Simulation summary

Crystal	Symmetry	Theory	Heat of formation [eV atom⁻¹]	measured
zinc blende gallium(III) nitride	F-43m	DFT (r2SCAN)	-0.65	GaN (P63mc): formation enthalpy = -37.7 kcal/mol, or -0.817 eV/atom (standard heat of formation extracted from N2 equilibrium pressure curve, equilibrium N2 pressure)
Mg2Cd2TeSe3	C2	DFT (r2SCAN)	-1.03	-
CuGa3P2Se2	C2	DFT (r2SCAN)	-0.53	-
Cs3FeO3	P21/c	DFT (r2SCAN)	-1.55	-
Na2B2Se7	C2/c	DFT (r2SCAN)	-0.51	-
NpTi2O6	C2/m	r2SCAN+U	-3.48	-
Ti6TlSb	Pm-3	DFT (r2SCAN)	-0.25	-
Sb4SiSe8	F-43m	r2SCAN+rVV10	-0.30	-
Sr3Sn2O7	Cmcm	DFT (r2SCAN)	-2.57	-
TiGa6	P63/mmc	DFT (r2SCAN)	-0.23	-
CaAl2As2	R-3m	r2SCAN+rVV10	-0.82	-
cesium hexaiodostannate(IV) double perovskite	-	r2SCAN+rVV10	-1.08	-
pseudobrookite-type cobalt dititanate	-	r2SCAN+U	-2.81	-
BaMg2O3	P-3m1	DFT (r2SCAN)	-2.57	-
C2SF6	P21/m	r2SCAN+rVV10	-1.15	-
Mg4SiS6	Cc	DFT (r2SCAN)	-1.41	-
Mn3AuN	Pm-3m	DFT (r2SCAN)	-0.50	-
HfWO4	Cmmm	DFT (r2SCAN)	-2.76	-
K2TeBr4	I4/mmm	r2SCAN+rVV10	-1.26	-
HfIrZn	Cmcm	DFT (r2SCAN)	-0.82	-
MnFe2	Cmcm	DFT (r2SCAN)	0.16	-
K2Na2Gd4Nb2O13	C2/c	DFT (r2SCAN)	-3.09	-
Ce6Mg23Si	Fm-3m	DFT (r2SCAN)	-0.13	-
Cd5Te4S	R3m	HSE06+D3	-0.49	-
VRe2O9	P4/ncc	r2SCAN+rVV10	-1.92	-
calcium metavanadate (CaV2O6)	Pbcn	hybrid DFT (HSE06)	-2.63	CaV2O6 (C2/m): formation enthalpy = -2329.3 kJ/mol (single crystal, 298 K)
LaMg3H8	Pm-3m	DFT (r2SCAN)	-0.28	-
BaFe2(P2O7)2	P-1	r2SCAN+U	-2.50	-
Cu2GaAlS4	I-4	DFT (r2SCAN)	-0.84	-
Cd5TeS4	I-4m2	r2SCAN+rVV10	-0.71	-
SrZn2	P6/mmm	DFT (r2SCAN)	-0.25	-
SrMgH4	Cmc21	DFT (r2SCAN)	-0.49	-